{"compound": "(CH₃)₂NNH₂ coadsorbed with EtCp on Ru(0001) (EtCp preadsorbed at 1.9 nm⁻²)", "system": "slab area 1.59 × 10⁻¹⁴ cm² per cell", "method": "rev-vdW-DF2", "remark": "this method missed its lab check on clean surfaces", "adsorption energy E_ads (negative = bound) [eV]": -1.14}
{"compound": "RuSi", "space_group": "Pm-3m", "system": "0.2 at.% excess Ru", "method": "RPBE + transition-state theory with r2SCAN vibrations", "remark": "the same calculation in r2SCAN missed its lab check on diffusion in compounds; a lower path may exist", "E_a of the net-transport (non-tracer) diffusivity of Ru at 300 °C [eV]": 3.72, "lg D of Ru at 100 °C, mass-transport diffusivity rather than tracer diffusivity, D in cm² s⁻¹": -49.2, "lg D of Ru at 300 °C, mass-transport diffusivity rather than tracer diffusivity, D in cm² s⁻¹": -31.7, "lg D of Ru at 400 °C, mass-transport diffusivity rather than tracer diffusivity, D in cm² s⁻¹": -26.9}
{"compound": "monoclinic zirconium(IV) oxide", "space_group": "P2₁/c, no. 14", "system": "Mg-H pair (Mg_Zr–Hᵢ), C1-symmetric defect with net charge -1", "method": "RPBE at r2SCAN's lattice", "hydrogen–oxygen bond distance in the defect center [Å]": 0.999, "H...O separation between the hydrogen of the defect and the closest acceptor it points towards [Å]": 1.717}
{"compound": "bare monoclinic HfO2(-111)", "system": "O atom (bonded to H and C, and to Hf of the surface; donating an H bond to O) of intact adsorbed iPrOH, coverage 0.76 per nm²", "method": "HSE06 ΔSCF on r2SCAN+rVV10 geometries", "remark": "its lab check passed, but had no case like this", "O 1s BE (vs. E_vac of the adsorbate-free surface, one-point calibration to experiment) [eV]": 537.69, "O 1s relative binding energy (substrate line set to zero) [eV]": 2.20}
{"compound": "clean α-Al₂O₃(0001) surface", "system": "ordered monolayer of the carboxylic acid C5H10O2 (R-COOH → RCOO* + H*, R = butyl, H* on a surface anion), 5.11 molecules/nm², 1 per cell", "method": "optB88-vdW on rev-vdW-DF2 geometries", "remark": "not checked against measurements", "energy change per molecule on reaction of the gas with the uncoated surface (negative if energy is released) [eV]": -2.71}
{"compound": "single iridium atom on the (100) face of rhodium", "method": "r2SCAN+rVV10", "remark": "the program warned about an electronic state; functionals disagree on its spin", "distance to the closest Rh atom at the energetically most favorable site [Å]": 2.49, "z_ad − z_top(clean) at the lowest-energy site [Å]": 1.62, "q_Bader at the most stable adsorption site [e]": -0.15, "absolute value of the Hirshfeld-projected spin moment on the adatom, most stable site [Bohr magnetons]": 1.17}
{"compound": "(2×1) Si(100) with Cl on every dimer atom, one each, after 6.8 nm⁻² of the Cl is displaced by F", "system": "removal of one surface atom as SiF2(g), periodic surface cell, 1.18 nm² in area", "method": "rev-vdW-DF2//r2SCAN+rVV10", "remark": "not checked against measurements; an upper bound", "lowest removal energy found among the sites, with any ligands supplied by the surface [eV]": 4.12}
{"compound": "hydrogen adatom on a single layer of InSe in vacuum, with no substrate", "method": "r2SCAN+rVV10", "stable charge state at midgap Fermi level [e]": 1}
{"compound": "AlN (aluminium nitride)", "system": "H-N pair (Hᵢ–Nᵢ), charge 0, C1 symmetry, local vibrational mode: the 3rd highest of 4, mainly a stretch of N-N", "method": "RPBE at r2SCAN's lattice", "harm. freq. [cm^-1]": 1090}
{"compound": "the reaction SiH2F2* → SiHF2* + H* on Si-terminated Mo3Si(110)", "method": "RPBE//rev-vdW-DF2", "remark": "no saddle was found on the path; the top lies below the separated reactants or products", "forward barrier on the proposed reaction coordinate, measured from the adsorbed reactant [eV]": 0.22, "maximum energy along the proposed reaction path, relative to the gas-phase reactant [eV]": -0.65}
{"compound": "[001] symmetric tilt boundary Σ17(410) in Al (fcc)", "method": "DFT (r2SCAN)", "remark": "not checked against measurements", "work of separation (W_sep) [J m-2]": 1.64}
{"compound": "amorphous Ga-Zn-O with Ga:Zn = 1:1", "system": "O atom (bonded to 2 Ga and 1 Zn; 3.21 Å from the defect) at interstitial H (charge -1; as a hydroxyl; nearest metals Ga at 2.5 Å, Ga at 2.5 Å, Zn at 2.5 Å, Zn at 2.6 Å and Zn at 2.8 Å)", "method": "DFT (r2SCAN)", "remark": "such values missed their lab check; a learned potential made the glass; metals trap two of the electrons, and in HSE06 such forms are almost never as stable as charge +1", "¹⁷O C_Q [MHz]": 5.67, "asymmetry parameter of the nuclear quadrupole interaction": 0.55}
{"compound": "clean Mo(110)", "system": "Mo(CO)6 adsorbed on a full inhibitor layer of pyridine (bound by pyridine → C5H4N* + ½ H2; 4.6 per nm²), less one molecule per cell,, 1.54 nm² of surface per supercell", "method": "rev-vdW-DF2//r2SCAN+rVV10", "remark": "not checked against measurements; it binds more strongly between the inhibitors", "non-dissociative adsorption energy (negative if bound) [eV]": -0.35}
{"compound": "the aqueous conversion of [CrO(O2)2(OH)]⁻ (roughly pentagonal pyramidal, singlet, ligand bound by 4 O) to [CrO2(HO2)(O2)]⁻ (trigonal bipyramidal, singlet, ligand bound by 3 O, protonated at O)", "system": "balanced by liquid water; ligand, in any protonation state: peroxide", "method": "LC-ωPBE-D3(BJ)/SMD//B3LYP-D4 with no outer waters", "remark": "not checked against measurements", "standard-state Gibbs free energy change (25 °C) [kJ/mol]": 6.1}
{"compound": "Si2N2O", "space_group": "Cmc21", "system": "Al on Si's site next to a vacancy of O, charge 0, spin 1/2, about C1 symmetry, nucleus: Al with 3 N at 1.79 to 1.80 Å, part of the defect, 3.14 Å from the atom with the most spin", "method": "r2SCAN on HSE06 geometries", "remark": "this charge is never the stable one", "e²qQ/h of ²⁷Al [MHz]": 19.9, "spin density integrated over the atom's Voronoi cell [electrons]": 0.197}
{"compound": "FSG (SiOF) with 7 at.% F (modeled as Si₃₆F₈O₆₈)", "system": "reaction Si-O + H2 → Si-H + H-O of one molecule with one Si-O bond, for one 1.63 Å Si–O bond selected for low product energy, attacked Si coordinated by 4 O, leaving O by 2 Si, Si–O–Si angle 123°", "method": "rev-vdW-DF2 on r2SCAN+rVV10 geometries", "remark": "not checked against measurements; the glass is a bond-switching model", "reactant complex energy with respect to the isolated molecule and the empty glass [eV]": 0.02}
{"compound": "C₂H₂(a) → CHC(a) + H(a) step on the C49-TiSi₂(021) slab terminated by Si (bulk cell with a < c < b)", "method": "RPBE//rev-vdW-DF2", "remark": "not checked against measurements", "reaction energy with each species adsorbed separately [eV]": 0.25}
{"compound": "amorphous indium gallium zinc oxide with an atomic ratio of In:Ga:Zn = 4:1:1", "system": "O atom (bonded to 3 In and 1 Ga; 3.65 Å from the defect) at an O vacancy holding one H (charge -1; as H on metal; the missing O was bonded to 4 In; nearest metals Ga at 1.7 Å, In at 1.7 Å, In at 1.8 Å, In at 3.2 Å and Zn at 3.6 Å)", "method": "LAK on r2SCAN geometries", "remark": "such values missed their lab check; a learned potential made the glass; it may ionize in a larger cell; metals trap two of the electrons, and in HSE06 such forms are almost never as stable as charge +1", "¹⁷O C_Q [MHz]": 2.37}
{"compound": "OH-terminated amorphous SiO₂ (4.1 OH nm⁻²)", "system": "reaction Mo(CO)6 → Mo(CO)5* + CO at a full inhibitor layer of acetic acid (bound by AcOH + OH* → C2H3O2* + H2O; 3.4 per nm²), less one molecule per cell,, 1.45 nm² of surface per supercell", "method": "rev-vdW-DF2//r2SCAN+rVV10", "remark": "not checked against measurements; one patch of a glass that a learned potential made; the slab has a lower form", "transition-state level, with the zero of energy at the separated reactants [eV]": 0.91, "activation energy E_a referenced to the adsorbed state [eV]": 1.42, "inhibitor-induced shift in transition-state energy (inhibited minus uninhibited surface, each at its best site) [eV]": 0.39, "final-state energy with products adsorbed, relative to reactants at infinite separation [eV]": 0.64, "ΔE_r for non-interacting reactants going to non-interacting products [eV]": 0.80}
{"compound": "Si2H6 adsorbed on bare Co(0001)", "system": "coverage 1.19 per nm², reacted: split into Si2H4 (on Co) and 2 × H (on Co), 2 Si-H bonds opened", "method": "RPBE", "remark": "the same calculation in r2SCAN+rVV10 missed its lab check; other products may be lower", "reactive chemisorption energy, gas-phase reference (negative = exothermic) [eV]": -2.44}
{"compound": "Al₃V (vanadium trialuminide)", "space_group": "I4/mmm, no. 139", "system": "vanadium monovacancy (v_V), D0_22 structure", "method": "RPBE + dilute-defect thermodynamics", "remark": "the same calculation in r2SCAN missed its lab check on diffusion in compounds", "apparent activation energy of defect formation at 300 °C in the perfectly stoichiometric compound [eV]": 1.17, "Arrhenius formation energy at 300 °C in Al-rich material (0.2 at.% excess Al) [eV]": 0.00, "Arrhenius formation energy at 300 °C in V-rich material (0.2 at.% excess V) [eV]": 2.05}
{"compound": "gaseous SbClBr⁺", "system": "singlet, cation of: bromochloroantimony", "method": "ωB97X-D3(BJ)", "Hirshfeld charge q(Sb) [e]": 0.85, "Hirshfeld charge q(Cl) [e]": 0.03, "Hirshfeld charge q(Br) [e]": 0.12}
{"compound": "amorphous In-Ga-O with In:Ga = 1:2", "system": "O atom (bonded to 3 Ga; 3.99 Å from the defect) at interstitial H (charge -1; as a hydroxyl; nearest metals Ga at 2.4 Å, In at 2.5 Å, In at 2.8 Å, Ga at 2.9 Å and Ga at 3.0 Å)", "method": "DFT (r2SCAN)", "remark": "not checked against measurements; a learned potential made the glass; it may ionize in a larger cell; metals trap two of the electrons, and in HSE06 such forms are almost never as stable as charge +1; without the cell's charged background, about 0.2 eV higher per unit of positive charge; with the core hole its sign may differ", "initial-state O 1s core-level shift (CLS) from the mean O binding energy in the defect-free film [eV]": 0.57, "initial-state O 1s core-level binding energy shift relative to the same atom in the defect-free structure [eV]": 0.00}
{"compound": "one Ar atom on free-standing monolayer h-BN with a four-atom hole (one N and its three neighbours) whose 6 rim atoms each carry one H", "system": "in the physisorbed state", "method": "r2SCAN+rVV10", "total magnetic moment [Bohr magnetons]": 0.00}
{"compound": "gas-phase dissociative ionization e⁻ + SnMe3F → SnMe2F + CH3⁺ + 2 e⁻", "method": "ωB97M-V//ωB97X-D3(BJ)", "remark": "not checked against measurements", "minimum energy thermochemically required for the reaction at 0 K [eV]": 12.71}
{"compound": "Ta(N(CH₃)₂) on the Si-terminated TaSi₂(101̄2) surface", "method": "RPBE//rev-vdW-DF2", "remark": "the same calculation in rev-vdW-DF2 missed its lab check", "formation energy relative to Ta(s), CH₄(g), NH₃(g) and H₂(g) [eV]": 1.48}
{"compound": "amorphous In-Ga-O with In:Ga = 1:1", "system": "O atom (bonded to 2 In and 1 Ga; 3.21 Å from the defect) at an O vacancy (charge +2; the missing O was bonded to 2 In and 1 Ga; nearest metals Ga at 2.5 Å, In at 2.5 Å, In at 2.6 Å, Ga at 2.7 Å and In at 3.4 Å)", "method": "LAK on r2SCAN geometries", "remark": "such values missed their lab check; a learned potential made the glass", "¹⁷O C_Q [MHz]": 5.71}
{"compound": "gas-phase reaction Ti(OH)(OMe)3 → Ti(OH)(OMe)2 + OMe", "method": "a collision-limit estimate on PBE0-D3(BJ)", "remark": "not checked against measurements", "common logarithm of an upper bound on the high-pressure-limit rate constant in s⁻¹ at 200 °C": -21.8, "common logarithm of an upper bound on the high-pressure-limit rate constant in s⁻¹ at 300 °C": -14.5, "common logarithm of an upper bound on the high-pressure-limit rate constant in s⁻¹ at 400 °C": -9.5}
{"compound": "reduced-density amorphous InGaZnO₄ (ρ = 4.75 g cm⁻³)", "system": "Ga atom (bonded to 4 O at 1.81 to 1.95 Å), sample 1, generated by quenching, no defect introduced", "method": "HSE06 on r2SCAN geometries", "remark": "such values missed their lab check; a learned potential made the glass", "⁷¹Ga NMR quadrupolar coupling parameter C_Q [MHz]": 25.6}
{"compound": "homolytic cleavage of the Pb–O bond in gaseous PbO", "method": "B2GP-PLYP-D3(BJ)//ωB97X-D3(BJ)", "remark": "not checked against measurements; an atom's spin-orbit lowering may be too small", "0 K bond dissociation energy [eV]": 4.25}
{"compound": "[Cr(H₂O)₆]²⁺ complex in water", "system": "octahedral geometry, quintet state", "method": "B3LYP-D4/C-PCM with no outer waters", "shortest Cr–O_w bond distance [Å]": 2.092, "longest Cr–OH2 bond length [Å]": 2.415}
{"compound": "wurtzite-structure GaN containing 25 at.% beryllium and 25 at.% hafnium relative to total cations", "system": "cell and ions relaxed to zero stress, single Ga₂₄Be₁₂Hf₁₂N₄₈ SQS cell", "method": "DFT (r2SCAN)", "remark": "not checked against measurements", "static relative permittivity ε_r normal to c at constant strain": 12.16, "static dielectric constant along c at fixed strain": 18.56}